## α-ZrNCl (Pmmn), sheet, 2 layers
r2SCAN+rVV10 results
ionisation energy: 6.76 eV